Simulation summary

TlHfO(AsO4) (Pna21), start: r²SCAN
functional: G0W0@r2SCAN
lowest direct r2SCAN+G0W0 bandgap: 6.09 eV
E_g,dir − E_g (G0W0 on r2SCAN): 0.00 eV

Hf3O3N2 (Cmcm), start: r²SCAN
functional: G0W0@r2SCAN
lowest direct r2SCAN+G0W0 bandgap: 5.18 eV
E_g,dir − E_g (G0W0 on r2SCAN): 0.18 eV